DFT results

Crystal, Space group, System, Method, Remark, Result
trigonal NbMo3Se4Te4, "P3m1, no. 156", "vanadium at the Mo position (next to 6 Se), 1 in 9", hybrid DFT (HSE06), -, DOS within ~0.4 eV of E_F 0.344 states/eV per atom
Au3Sn2Bi, P21/m, "(010) surface, 8.4 Å film", hybrid DFT (HSE06), -, work function 4.28 eV
Ca3Mg2Al7, -, "film, in (100) orientation,, about 14 Å thick (on the ordered crystal's own axes), with Sn for the outermost Al", DFT-PBEsol, doubtful: a label or description may not fit the structure that was computed, work function 3.46 eV
trigonal Tl2LiMnH6, "P-3m1, no. 164", -, r2SCAN+SOC, -, net magnetization 0.20 μB per atom
rhombohedral Mg4Au3As, "R-3m, no. 166", -, DFT-PBEsol, -, bulk modulus K 81 GPa
orthorhombic LiCu2Ag2Zn4, "Immm, no. 71", -, SevenNet-0 (machine-learned potential), -, bulk modulus K 80 GPa
monoclinic Ba2CN2I2, "C2/m, no. 12", "(010) face, 7.1 Å film", DFT (r2SCAN), -, ionization potential (IP) 4.93 eV
hexagonal Mg3Y3Pd2Au, "P-62m, no. 189", -, PET-MAD-S 1.6 (machine-learned potential), -, Voigt–Reuss–Hill shear modulus 21.32 GPa; Young's modulus E in the Hill approximation 57.89 GPa; C11 88.81 GPa; C12 49.96 GPa; C13 63.04 GPa; C33 80.77 GPa
tetragonal Ir2Rh2Zn2AlIn, "P-42m, no. 111", -, r2SCAN+SOC, doubtful: it includes the strain energy of another functional's geometry, E_form -0.51 eV atom⁻¹
tetragonal Hf4MoPd3, "P4/mmm, no. 123", "(110) face, 9.2 Å film", hybrid DFT (HSE06), doubtful: it includes the strain energy of another functional's geometry, E_surf 1.78 J/m^2
tetragonal BaSr2Fe2O6, "I4/mmm, no. 139", "(101) face, 11.3 Å film", DFT (LDA), not the ground state, net magnetization 0.79 μB per atom
orthorhombic CaAg2GeF8, "Cmmm, no. 65", -, DFT-PBEsol, -, conduction-band effective mass 0.57 m0